Calculated properties

r2SCAN meta-GGA run on near-interface Si vacancy bearing 2 H atoms in the Si₄O₅N₂/Si(001) stack, 3.4 Å into the Si from interface 1 (remark: one site in one model; a nearby site is lower; a lower state of another sort isn't counted; a broken-symmetry spin state; not checked against measurements) finished: −ΔE for the capture of 2 free H atoms, with q = 0 before and after capture = 6.51 eV, E_bind (positive = bound) referenced to 2 H atoms in vacuum, EF = EV of Si = 6.51 eV, Eb(2 H), free-atom reference, positive if bound, EF = E_VBM + Eg/2 of Si = 6.51 eV
HSE06 hybrid DFT run on Si vacancy with added 2 H near the interface of nitrided SiO2 on 4H-SiC(11-20), 2.2 Å into the 4H-SiC from interface 1 (remark: one site in one model; a broken-symmetry spin state; not checked against measurements) finished: −ΔE for the capture of 2 free H atoms, with q = -1 before and after capture = 8.67 eV